Simulation summary

With r²SCAN, we obtain for a Ga vacancy with added 2 H near the interface of amorphous Al2O3 on amorphous InGaZnO4 (depth in a-InGaZnO4 = 2.2 Å, relative to interface 1) (remark: one site in one model; an unsure charge correction; the passivant doesn't stay bonded at the defect; includes a wider rearrangement of the stack; not checked against measurements) a BE (positive if bound) vs. 2 separate interstitial H 4.7 Å into a-InGaZnO4, EF at the a-InGaZnO4 gap centre of 0.60 eV and a binding energy, positive = bound, referenced to 2 separate H interstitial atoms 4.7 Å into the amorphous InGaZnO4, at EF = EC(a-InGaZnO4) of 1.05 eV.